Within r²SCAN, an O atom (bonded to 1 In, 1 Ga and 1 Zn at 1.82 to 2.09 Å) in amorphous oxide with a metal composition of In:Ga:Zn = 2:2:1 (defect-free, melt-quenched sample 8) (remark: such values missed their lab check; a learned potential made the glass) is found to have a NQCC C_Q for ¹⁷O of 6.09 MHz and an asymmetry parameter of the nuclear quadrupole interaction of 0.72. an isolated Ru adatom on Ru(0001) with 0.25 ML of Bi substituted into the surface layer was studied in RPBE (remark: not checked against measurements; the clean slab's structure differs between functionals; the added element's arrangement is assumed), where its ΔE_hop, easy direction equals 1.031 eV and its activation barrier for atomic exchange between the adatom and the surface layer equals 0.668 eV.